Crystal; Case; Method; Remark; Result
(2×1) Si(100) with H on every dimer atom, one each; "etch step (*Si)2Si(OH)2 + HF(g) → (*Si)SiF(OH)2 + *SiH (HF breaking the Si-Si back bond; once the site has reacted with 1 H2O), 1.18 nm² cell"; r2SCAN+rVV10; -; "silicon-fluorine distance in the transition-state geometry, for the bond that forms 2.01 Å; silicon-hydrogen distance in the transition-state geometry, for the bond that forms 1.74 Å; interatomic F-H distance in the activated complex (bond cleaved by the reaction) 1.25 Å; r‡(Si-Si), bond cleaved in the reaction 2.70 Å; lower bound on the imaginary frequency of the transition state 872 cm⁻¹"
amorphous SiO2 with 4.1 × 10¹⁴ Si-CH3 groups/cm²; etch step (*O)3Si(CH3) + HF(g) + NH3(g) → (*O)3SiF + CH4(g) + NH3(g) (HF replacing CH3, with NH3 as the proton's relay), at the Si that starts bonded to O at 1.61, O at 1.64, O at 1.66 and C at 1.84 Å, whose 1.84 Å bond breaks, 1.45 nm² cell; r2SCAN+rVV10; "one patch of a glass that a learned potential made; one site of one small amorphous model; the saddle covers only a later part of the step"; "Si-F distance at the transition state (a bond that the reaction forms) 1.64 Å; N-H distance at the transition state (a bond that the reaction forms) 1.02 Å; C-H distance at the transition state (a bond that the reaction forms) 1.52 Å; fluorine–hydrogen separation in the transition state for the bond that breaks 2.39 Å; nitrogen–hydrogen separation in the transition state for the bond that breaks 1.21 Å; silicon–carbon separation in the transition state for the bond that breaks 2.25 Å"